DFT results

Q: What does hybrid DFT (HSE06) give for a Si atom (bonded to 4 O at 1.58 to 1.89 Å; 3.2 Å from the defect's centre; 2.3 Å into the amorphous SiO2 from the interface at the C face (000-1) of 4H-SiC) at an O vacancy (charge +2; 3.8 Å into the amorphous SiO2 from the interface at the C face (000-1) of 4H-SiC) in a stack of SiO₂ on the (0001) and (000-1) surfaces of 4H-SiC (remark: one small model of the interface; atoms move off their sites)?
A: The IAO atomic charge of silicon in the electronic ground state is 1.81 e.